Calculated properties

crystal, space group, system, functional, remark, substitution energy [eV]
Sc2InS4, I41/amd, "substitutional O on the S site (O_S), 1 out of 16", HSE, -, -2.7
β-MgMoO4, -, "substitutional Sb on the Mo site (Sb_Mo) (site 2 of 2), 1 out of 4", r²SCAN, -, 6.1
HfZr2NbN4, P4/mmm, "Ti substituting for Zr, 1 in 8", GGA-PBEsol, -, 0.2
Cd2HfSnO6, R3, "substitutional Al on the Sn site (Al_Sn), 1 out of 4", PET-OMat-S+D3(BJ) (machine-learned potential), -, -1.7
Ta5As2P3, P-6m2, "Ge substituting for As, 1 in 6", r²SCAN+SOC, doubtful: it includes the strain energy of another functional's geometry, 1.3
La2Pd3IrSn4, C222, "substitutional In on the Pd site (In_Pd) (4-fold site), 1 out of 9", r²SCAN+rVV10, doubtful: it includes the strain energy of another functional's geometry, 1.2
Mn3Al9Si, P63/mmc, "Ag substituting for Mn, 1 in 6", MACE-MPA-0 (machine-learned potential), -, 2.1
AgInSe2, R-3m, "substitutional Bi on the Se site (Bi_Se), 1 out of 26", PET-OMAD-S (machine-learned potential), -, 1.4
LuO2, C2/m, "substitutional Ca on the Lu site (Ca_Lu), 1 out of 8", SCAN+rVV10, doubtful: it includes the strain energy of another functional's geometry, 3.7
Ba2HfSe4, P21/m, "substitutional Ta on the Hf site (Ta_Hf), 1 out of 4", LDA, doubtful: it includes the strain energy of another functional's geometry, 2.3
SrPtCuZn, R3m, "substitutional Ag on the Zn site (Ag_Zn), 1 out of 8", GGA-PBEsol, doubtful, 0.8
V3Co, Pm-3n, "substitutional Mn on the vanadium site (Mn_V), 1 out of 24", GAM, doubtful: it includes the strain energy of another functional's geometry, 0.4
Sc2Pd9Te, P4/mmm, "substitutional Se on the Te site (Se_Te), 1 out of 4", GGA-PBEsol, -, 0.7
hexagonal NbB2, -, "substitutional Cu on the Nb site (Cu_Nb), 1 out of 8", optPBE-vdW, -, 2.9
Pd12CuSn3, P4/mmm, "substitutional Bi on the Sn site (Bi_Sn) (site 1 of 2), 1 out of 6", vdW-DF3-opt2, doubtful: it includes the strain energy of another functional's geometry, 1.0
Ru2Al3, I4/mmm, "substitutional Cd on the Ru site (Cd_Ru), 1 out of 10", GGA-PBEsol, -, 2.2